CuZn(SO4)2 [C2/m] by r2SCAN -> single-crystal elastic constant C11 132 GPa, single-crystal elastic constant C12 57.4 GPa, single-crystal elastic constant C13 30.3 GPa, single-crystal elastic constant C22 189 GPa, single-crystal elastic constant C23 59.1 GPa, single-crystal elastic constant C33 97.2 GPa
Mg4 O1 P2 [I4/mmm] by r2SCAN -> single-crystal elastic constant C11 186 GPa, single-crystal elastic constant C12 28.1 GPa, single-crystal elastic constant C13 55.2 GPa, single-crystal elastic constant C33 168 GPa, single-crystal elastic constant C44 60.9 GPa, single-crystal elastic constant C66 57.3 GPa
Ca1 Ni1 O8 Pd3 [R-3m] by r2SCAN+U -> single-crystal elastic constant C11 229 GPa, single-crystal elastic constant C12 75.2 GPa, single-crystal elastic constant C13 40.0 GPa, single-crystal elastic constant C33 93.3 GPa, single-crystal elastic constant C44 27.5 GPa, single-crystal elastic constant C14 -4.3 GPa
Ga2 La1 Mg1 Pd1 [Imm2] by r2SCAN -> single-crystal elastic constant C11 122 GPa, single-crystal elastic constant C12 36.4 GPa, single-crystal elastic constant C13 61.9 GPa, single-crystal elastic constant C22 138 GPa, single-crystal elastic constant C23 66.3 GPa, single-crystal elastic constant C33 118 GPa
Fe1 Mo1 O7 V1 [P-1] by r2SCAN+U -> single-crystal elastic constant C24 -0.4 GPa, single-crystal elastic constant C25 -6.2 GPa, single-crystal elastic constant C26 -10.4 GPa, single-crystal elastic constant C34 -6.4 GPa, single-crystal elastic constant C35 -22.5 GPa, single-crystal elastic constant C36 1.2 GPa
TiV3O8 [P1] by r2SCAN+U -> single-crystal elastic constant C45 1.3 GPa, single-crystal elastic constant C46 1.3 GPa, single-crystal elastic constant C56 -4.9 GPa
C6H6CdN8O4 [C2/c] by r2SCAN+rVV10 -> single-crystal elastic constant C46 -1.8 GPa
Sr2In3Bi2 [C2/m] by r2SCAN+rVV10 -> single-crystal elastic constant C46 3.0 GPa